With r2SCAN, we obtain for Mn2Ru4GaGe (R-3m) a crystal density of 10.28 g/cm^3, an energy above the convex hull of competing phases of -11 meV atom⁻¹, a cohesive energy of the solid of 5.15 eV atom⁻¹ and a DOS(EF) of 0.53 per eV per atom.
Calculations on strontium aluminate (P2₁/c, no. 14) with r2SCAN yield a crystal density of 3.60 g/cm^3, an energy above the convex hull of competing phases of -9 meV atom⁻¹ and a cohesive energy of the solid of 6.23 eV atom⁻¹.
Calculations on gallium aluminum phosphide (GaAl₃P₄) (P4̄3m, no. 215) with r2SCAN yield a crystal density of 2.78 g/cm^3, an energy above the convex hull of competing phases of 3 meV atom⁻¹ and a cohesive energy of the solid of 4.08 eV atom⁻¹.
With r²SCAN+rVV10, we obtain for Mg3In (P63/mmc) a crystal density of 3.54 g/cm^3, an energy above the convex hull of competing phases of -8 meV atom⁻¹, a cohesive energy of the solid of 2.13 eV atom⁻¹ and a DOS(EF) of 0.43 per eV per atom.
Calculations on Al₁₅BC₈S₈ (C2, no. 5) with r²SCANh yield a crystal density of 2.67 g/cm^3 and an energy above the convex hull of competing phases of 36 meV atom⁻¹.
Calculations on nickel germanide (Ni₇Ge₄) (Imm2, no. 44) with r2SCAN yield a crystal density of 8.80 g/cm^3, an energy above the convex hull of competing phases of 26 meV atom⁻¹, a cohesive energy of the solid of 4.60 eV atom⁻¹ and a DOS(EF) of 0.52 per eV per atom.
As measured, Pb3Bi2S6 (C2/m) has a density of 7.07 g/cm³ (xilingolite, calculated from measured cell, X-ray cell). Calculations on lead bismuth sulfide (Pb₃Bi₂S₆) (C2/m, no. 12) with r²SCAN+rVV10 yield a crystal density of 7.09 g/cm^3, an energy above the convex hull of competing phases of 4 meV atom⁻¹ and a cohesive energy of the solid of 3.54 eV atom⁻¹.
With r2SCAN, we obtain for calcium neodymium manganese oxide (Ca₃NdMn₄O₁₂) (Pm, no. 6) a crystal density of 5.27 g/cm^3, an energy above the convex hull of competing phases of -1 meV atom⁻¹ and a DOS(EF) of 0.11 per eV per atom.
Calculations on strontium orthovanadate (R3̄m, no. 166) with r2SCAN yield a crystal density of 4.48 g/cm^3 and a cohesive energy of the solid of 6.01 eV atom⁻¹.
With r2SCAN, we obtain for NdNiRu intermetallic (Imma, no. 74) a crystal density of 9.76 g/cm^3, an energy above the convex hull of competing phases of -7 meV atom⁻¹ and a DOS(EF) of 0.75 per eV per atom.
With r2SCAN, we obtain for Cu11Ag9 (Cm) a crystal density of 9.81 g/cm^3, an energy above the convex hull of competing phases of 104 meV atom⁻¹, a cohesive energy of the solid of 3.33 eV atom⁻¹ and a DOS(EF) of 0.27 per eV per atom.
Calculations on magnesium platinum germanide (MgPt₂Ge) (Cmcm, no. 63) with r2SCAN yield a crystal density of 12.56 g/cm^3, an energy above the convex hull of competing phases of 48 meV atom⁻¹, a cohesive energy of the solid of 4.89 eV atom⁻¹ and a DOS(EF) of 0.23 per eV per atom.
In the lab, PbO (litharge, tetragonal, P4/nmm) shows a density of 9.14 g/cm³ (specific gravity). In the lab, PbO (phase not stated) shows a cohesive energy of 661.5 kJ/mol (standard enthalpy of atomisation at 298 K). Calculations on lead(II) oxide (Pmn2₁, no. 31) with r²SCAN+rVV10 yield a crystal density of 9.86 g/cm^3, an energy above the convex hull of competing phases of 35 meV atom⁻¹ and a cohesive energy of the solid of 4.21 eV atom⁻¹.
Calculations on titanium tin oxide (Ti₂SnO₆) (P3̄1m, no. 162) with r2SCAN yield a crystal density of 5.33 g/cm^3, an energy above the convex hull of competing phases of 45 meV atom⁻¹ and a cohesive energy of the solid of 6.09 eV atom⁻¹.
With r2SCAN, we obtain for terbium cobalt aluminum germanide (Tb₂CoAl₄Ge₂) (I4/mmm, no. 139) a crystal density of 6.34 g/cm^3, an energy above the convex hull of competing phases of -57 meV atom⁻¹ and a DOS(EF) of 0.20 per eV per atom.
Calculations on copper germanide (Cu₈Ge₃) (C2/m, no. 12) with r2SCAN yield a crystal density of 8.72 g/cm^3, an energy above the convex hull of competing phases of 62 meV atom⁻¹, a cohesive energy of the solid of 3.83 eV atom⁻¹ and a DOS(EF) of 0.31 per eV per atom.